1. SrCaCuO₂F₂ [No. 63]: r²SCAN+rVV10 enthalpy of formation -2.96 eV/atom
2. Zr₂IrSi₂ [No. 71]: LDA (remark: doubtful: it includes the strain energy of another functional's geometry) enthalpy of formation -1.07 eV/atom
3. Y2ScAlO6 [C2/m]: PBEsol enthalpy of formation -3.47 eV/atom
4. ScRuZn₅ [No. 123]: vdW-DF2 enthalpy of formation -0.19 eV/atom
5. Mg₃Be₃Se₅Te [No. 156]: TM enthalpy of formation -0.86 eV/atom
6. Au3In2 [P-3m1]: r²SCAN-L enthalpy of formation -0.18 eV/atom
7. Pb₄Cd₂Se₅Te [No. 164]: LDA enthalpy of formation -0.46 eV/atom
8. TlCrO₂Cl₂ [No. 25], spins ferromagnetic: r²SCAN+rVV10 enthalpy of formation -1.40 eV/atom
9. AgCu2GaTe4 [I-42m]: PBEsol enthalpy of formation -0.11 eV/atom
10. Pb4SnSTe2Se2 [C2/m]: PBEsol enthalpy of formation -0.42 eV/atom
11. LaIrSbO₆ [No. 149]: LDA (remark: doubtful: it includes the strain energy of another functional's geometry) enthalpy of formation -2.11 eV/atom
12. LuCo₂Ni [No. 123]: LDA (remark: doubtful: it includes the strain energy of another functional's geometry) enthalpy of formation -0.06 eV/atom
13. CdSc₂O₄ [No. 111]: rSCAN enthalpy of formation -2.81 eV/atom
14. Ti3Ta3C4 [P3m1]: MACE-MPA-0 (machine-learned potential) enthalpy of formation -0.61 eV/atom
15. Ca₂Ru₂Zn [No. 71]: HSE06 enthalpy of formation -0.10 eV/atom
16. ZrPdSi [P63mc]: PBEsol enthalpy of formation -0.94 eV/atom